Simulation summary

DFT (r2SCAN) predicts that Sr7YAl16Si16O64 in P-3, #147 (remark: the magnetic order is undecided) has a magnetic moment per atom of 0.0 μB/atom.

DFT (r2SCAN) predicts that Hf3Zr5N2 in Ibam, #72 has a magnetic moment per atom of 0.0 μB/atom.

DFT (r2SCAN) gives PbB4O7 (lead tetraborate) in Pmn21, #31 a magnetic moment per atom of 0.0 μB/atom.

r2SCAN+U predicts that Zn4Cr3Sb(P2O7)4 in P1 has a magnetic moment per atom of 0.0 μB/atom.

DFT (r2SCAN) predicts that Mn7AuN2 in P4/mmm, #123 has a magnetic moment per atom of 1.7 μB/atom.

r2SCAN+rVV10 gives InTeSe in P21/c, #14 a magnetic moment per atom of 0.0 μB/atom.

DFT (r2SCAN) predicts that permingeatite (Cu3SbSe4) has a magnetic moment per atom of 0.0 μB/atom.

DFT (r2SCAN) gives LiAg14In in Amm2, #38 a magnetic moment per atom of 0.0 μB/atom.

r2SCANh predicts that CoPt7N16 in R-3, #148 has a magnetic moment per atom of 0.0 μB/atom.

r2SCAN+rVV10 gives Al7SbSi16O42(O2)3 in P1, #1 a magnetic moment per atom of 0.0 μB/atom.

DFT (r2SCAN) gives Sc16Cu32AgGa15 in Im-3m, #229 a magnetic moment per atom of 0.0 μB/atom.

r2SCAN+U predicts that La8Cu7MnO24 in Pm-3m, #221 has a magnetic moment per atom of 0.1 μB/atom.

r2SCAN+rVV10 gives LiWO3 in R3c, #161 a magnetic moment per atom of 0.0 μB/atom.

DFT (r2SCAN) gives HfPtSi in Pnma, #62 a magnetic moment per atom of 0.0 μB/atom.

r2SCAN+rVV10 gives CrSeI in Pmmn, #59 (remark: the magnetic order is undecided) a magnetic moment per atom of 1.0 μB/atom.

r2SCAN+rVV10 predicts that Ag3AsSe3 in R3c has a magnetic moment per atom of 0.0 μB/atom.

r2SCAN+rVV10 predicts that NdCrB4 in Pbam, #55 (remark: 4f moments left out) has a magnetic moment per atom of 0.0 μB/atom.

DFT (r2SCAN) predicts that CaIn2O4 (calcium indate) in Fd-3m, #227 has a magnetic moment per atom of 0.0 μB/atom.

DFT (r2SCAN) gives MgPt7 in Fm-3m, #225 a magnetic moment per atom of 0.0 μB/atom.

r2SCAN+rVV10 predicts that CePdBi in F-43m (remark: the magnetic order is undecided) has a magnetic moment per atom of 0.0 μB/atom.

HSEsol gives CeSiO4 in I41/amd a magnetic moment per atom of 0.0 μB/atom.

r2SCAN+rVV10 predicts that beta-zirconium oxyphosphate has a magnetic moment per atom of 0.0 μB/atom.

DFT (r2SCAN) predicts that Hf3Ti7Ga3Sb3 in P-62m, #189 has a magnetic moment per atom of 0.0 μB/atom.

r2SCAN+rVV10 predicts that CsBiCdTe3 in Cmcm, #63 has a magnetic moment per atom of 0.0 μB/atom.